Computed values

| compound | system | functional | remark | adsorption energy before reaction (negative if bound) [eV] | reaction energy (from the separated reactants to the separated products) [eV] | reaction energy (from the separated reactants to the adsorbed products, before desorption) [eV] | desorption energy of the gaseous product [eV] |
|---|---|---|---|---|---|---|---|
| α-cristobalite SiO2(101) with 4.9 single silanols per nm² | reaction O-H* + SiF4 → O-SiF3* + HF (first ligand exchange), 1.63 nm² cell | HSE06-D3(BJ)//r²SCAN+rVV10 with a ωB97M-V cluster correction | not checked against measurements | -0.34 | 0.02 | -0.33 | 0.35 |